ligand redistribution TiH3I(g) + BH3(g) → TiH4(g) + BH2I(g); ωB97X-D3(BJ); length of the reacting Ti–I bond in the first reactant: 2.51 Å; Mayer bond order of the reacting Ti-I bond in the first reactant: 1.20; first reactant's Hirshfeld charge on titanium: 0.46 e; B–H interatomic distance for the bond undergoing reaction in the second reactant: 1.20 Å; Mayer bond order in reactant 2 of the B–H bond involved in the reaction: 0.98; boron partial charge in reactant 2 (Hirshfeld scheme): 0.18 e